Computed values

Task: estimate the r²SCAN+U result for V₅Ba₅O₁₄ in #164.
Answer: surface V_O formation energy 4.96 eV

Task: estimate the r²SCAN+rVV10 result for Ta₅Ge₃B (101̄0) in #193.
Answer: surface energy per unit area 2.3 J m-2

Q: What does r2SCAN meta-GGA give for a neutral N vacancy in Ti₅AuN₄ in #166?
A: The vacancy-induced change in total magnetic moment is 0.00 Bohr magnetons.

Task: estimate the the study of doping limits (r²SCAN+rVV10, against HSE06's band edges) result for AlZn₂O₂N in #36.
Answer: n-type Fermi-level pinning position below the conduction band edge 0.33 eV and p-type pinning energy relative to the VBM 1.90 eV

Q: What does r2SCAN meta-GGA give for Zn₃Hf₃O in #227?
A: The modulus of rigidity (G) is 88 GPa and the Young's modulus is 219 GPa.

Task: estimate the r2SCAN meta-GGA result for the (100) surface of BiSc7In8Se16 in C2/m.
Answer: surface energy per unit area 0.3 J m-2

Q: What does r2SCAN meta-GGA give for BiLu₂O₂ in #139?
A: The modulus of rigidity (G) is 37 GPa and the Young's modulus is 97 GPa.

Q: What does r2SCAN meta-GGA give for Ta₂Sn₂O₇ (010) in #36?
A: The semi-local DFT electron affinity (EA) is 4.17 eV and the semilocal IP is 6.34 eV.